Within r2SCAN+rVV10, the short-circuited Ag(110)/Pca2_1-Hf0.5Zr0.5O2(001)/Ag(110) heterostructure (8-cation-layer film, cation-ordered, strained fcc Ag electrodes matching the film, abrupt single domain, cubic fluorite taken as zero polarization, at the interface ahead of the polarization vector) (remark: not checked against measurements; the electrode is strained by up to 6.8%; an electrode reconstructed) is found to have an areal density of Hf(film)–Ag(electrode) contacts of 12.6 per nm², a shortest Hf(film)–Ag(electrode) distance of 2.93 Å and a mean contact distance d(Hf_film–Ag_electrode) of 3.39 Å.